Calculated properties

mTASK gives Fe<sub>4</sub>ScSi<sub>2</sub> (P4<sub>2</sub>/mnm, No. 136) an average DOS within approximately ±0.4 eV of the Fermi level of 0.586 states/eV per atom, an electron spin polarization in an energy window around E<sub>F</sub> of -22.86 % and a largest local spin magnetic moment μ<sub>spin</sub> of 2.450 Bohr magnetons. DFT (PBEsol) gives Sn substituting for Sb (Sn<sub>Sb</sub>) (site 2 of 3) in Pd<sub>3</sub>MnLa<sub>2</sub>Sb<sub>4</sub> (C222, No. 21) (1 in 12) (remark: not the ground state) an average DOS within approximately ±0.4 eV of the Fermi level of 0.564 states/eV per atom, an electron spin polarization in an energy window around E<sub>F</sub> of -29.25 %, a net magnetic moment of the simulation cell (spin only) of 11.37 Bohr magnetons and a largest local spin magnetic moment μ<sub>spin</sub> of 3.545 Bohr magnetons. r2SCAN+rVV10 predicts that Pb substituting for Sn (Pb<sub>Sn</sub>) in SnAl<sub>5</sub>CaBa<sub>4</sub> (P-6m2, No. 187) (1 in 4) (remark: doubtful) has an average DOS within approximately ±0.4 eV of the Fermi level of 0.303 states/eV per atom. hybrid DFT (HSE06) predicts that BiSn<sub>4</sub>As<sub>2</sub> (C2/m, No. 12) has an average DOS within approximately ±0.4 eV of the Fermi level of 0.324 states/eV per atom. DFT (PBEsol) predicts that CuAgHf (P4/mmm, No. 123) has an average DOS within approximately ±0.4 eV of the Fermi level of 0.474 states/eV per atom. r2SCAN+rVV10+SOC predicts that Al<sub>2</sub>In<sub>2</sub>Ti<sub>3</sub>Hf (I4mm, No. 107) has an average DOS within approximately ±0.4 eV of the Fermi level of 0.706 states/eV per atom and a Ti<sub>2</sub>InAl–Hf<sub>2</sub>InAl mixing energy (P4/mmm endmembers as reference) of 4.069 meV atom⁻¹. DFT (r2SCAN) gives S substituting for N (S<sub>N</sub>) (site 3 of 7) in W<sub>6</sub>V<sub>2</sub>CN<sub>7</sub> (P3m1, No. 156) (4.76% S) an average DOS within approximately ±0.4 eV of the Fermi level of 0.416 states/eV per atom. DFT (PBEsol) predicts that AgPtMo<sub>6</sub> (Pm-3, No. 200) has an average DOS within approximately ±0.4 eV of the Fermi level of 0.908 states/eV per atom.